Calculated properties

Within DFT (r2SCAN), Ba2InNbO6 (P4/mmm) (+1% biaxial strain in the (001) plane) is found to have a computed electronic band gap of 0.40 eV.
Within HSEsol, a sheet of ZrTiSn2S8 is found to have a computed electronic band gap of 1.62 eV.
Within hybrid DFT (HSE06), SiC7 (P-43m) is found to have a computed electronic band gap of 4.20 eV.
When unstrained BN (h-BN, P63/mmc) is measured, the band gap is 6.1 eV. h-BN (P63/mmc) (+0.5% biaxial strain in the (0001) plane) was studied in GW (G0W0@PBE), where its computed electronic band gap equals 4.84 eV.
Within GW (G0W0@PBE), Ti3SiO8 (P2/m) (-3.6% biaxial strain in the (001) plane) is found to have a computed electronic band gap of 3.39 eV.
Zr3Si3N8 (R3) (-4.5% biaxial strain in the (0001) plane, other dimensions held) was studied in HSE06@PBE, where its computed electronic band gap equals 4.14 eV.
ScBN2 (P3m1, No. 156) (fixed AlBN2 cell) was studied in DFT (r2SCAN), where its computed electronic band gap equals 2.07 eV.
Experimentally, Mg0.5Zn0.5O (alloy) has a band gap of 4.5 eV (film, metastable solid solution). ordered Mg0.5Zn0.5O (R-3m, No. 166) (+1.5% (0001) biaxial strain) was studied in DFT-PBE, where its computed electronic band gap equals 1.99 eV.
A sheet of Sn3GeS8 (+1% uniaxial strain along a shortest lattice vector) was studied in hybrid DFT (HSE06), where its computed electronic band gap equals 2.04 eV.
Within DFT-PBEsol, GaNbC2 (P63mc, No. 186) (+3% (11-20) biaxial strain) is found to have a computed electronic band gap of 0.28 eV.
alumotantite (aluminum orthotantalate) (under uniaxial strain of +2% in the [010] direction, other dimensions fixed) was studied in DFT-PBEsol, where its computed electronic band gap equals 3.21 eV.
Ba5P4 (Pnma, No. 62) (+1.6% [001] uniaxial strain) was studied in DFT (r2SCAN), where its computed electronic band gap equals 1.21 eV.
Ti5CN4 (I4/m, No. 87) (-0.8% (001) biaxial strain) was studied in DFT-PBE, where its computed electronic band gap equals 0.00 eV.
TiPdSi4 (F222, No. 22) (pressurized to 20 GPa) was studied in DFT-PBEsol, where its computed electronic band gap equals 0.00 eV.
Within hybrid DFT (HSE06), Cs2CdPbBr6 (Fm-3m, No. 225) is found to have a computed electronic band gap of 2.63 eV.
In4TeSe2S (P3m1, No. 156) was studied in revPBE, where its computed electronic band gap equals 0.24 eV.
Within LAK, Pt2Pd3Ge2Si3 (P3m1, No. 156) (pressurized to 5 GPa) is found to have a computed electronic band gap of 0.00 eV.
Ti3ReS5Se3 (P3m1, No. 156) (fixed Mo3ReS5Se3 cell) was studied in r2SCAN+D3(BJ)-ATM, where its computed electronic band gap equals 0.00 eV.
Experiment gives unstrained LaAlO3 (amorphous) a band gap of 5.6 eV. Within GW (G0W0@PBEsol), cubic LaAlO3 (Pm-3m) (+3.38% shear strain between [001] and [110]) is found to have a computed electronic band gap of 4.80 eV.
Pb3Sn2ZnS6 (P4mm, No. 99) was studied in HSEsol, where its computed electronic band gap equals 0.63 eV.
Experiment gives CuGaO2 (phase not stated) an optical gap of 3.6 eV (direct absorption edge, at F and L points). Within GW (G0W0@PBEsol), 2H delafossite copper(I) gallium oxide is found to have a computed electronic band gap of 1.93 eV.
Within DFT (r2SCAN), breithauptite (nickel monoantimonide) (P63/mmc, No. 194) (-2% [0001] uniaxial strain) is found to have a computed electronic band gap of 0.00 eV.
Within HSE06@PBE, In6P5As (C222, No. 21) (-1.6% (001) biaxial strain) is found to have a computed electronic band gap of 0.90 eV.
Within DFT-PBE, Li4AgInGe2 (R-3m, No. 166) is found to have a computed electronic band gap of 0.00 eV.